HSE06 on r2SCAN geometries gives a Zn atom (bonded to 4 O; 2.53 Å from the defect) at interstitial H (charge +1; as a hydroxyl; nearest metals Zn at 2.4 Å, Zn at 2.5 Å, In at 2.5 Å, Zn at 2.5 Å and Ga at 2.6 Å) in amorphous In-Ga-Zn oxide (In:Ga:Zn = 5:1:6) (remark: such values missed their lab check; a learned potential made the glass; the sign means little, as η is near 1) a ⁶⁷Zn NQCC (C_Q) of 9.3 MHz.